Computed values

SCAN+rVV10 gives a (010)-oriented surface of yttrium tantalum iridium antimonide YTaIr2Sb2 in No. 31 (9.0-Å-thick slab) (remark: doubtful: it includes the strain energy of another functional's geometry) a surface energy γ of 1.60 J m-2.